Simulation summary

Task: estimate the r2SCAN+U result for ZnScCrO4 in No. 74.
Answer: mean Bader basin volume (Zn) 11.0 Å³, mean Bader basin volume (Sc) 8.0 Å³, mean Bader basin volume (Cr) 7.8 Å³ and mean Bader basin volume (O) 12.7 Å³

Task: estimate the r2SCAN+rVV10 result for C18H18SiSn in P-1.
Answer: mean Bader basin volume (Sn) 21.6 Å³, mean Bader basin volume (Si) 12.1 Å³, mean Bader basin volume (C) 11.9 Å³ and mean Bader basin volume (H) 7.9 Å³

Task: estimate the r2SCAN+rVV10 result for La6GeS5 in No. 12.
Answer: mean Bader basin volume (La) 22.8 Å³, mean Bader basin volume (Ge) 34.2 Å³ and mean Bader basin volume (S) 28.7 Å³

Task: estimate the r2SCAN result for CrPt12In3 in No. 123.
Answer: mean Bader basin volume (Cr) 9.4 Å³, mean Bader basin volume (Pt) 17.1 Å³ and mean Bader basin volume (In) 12.8 Å³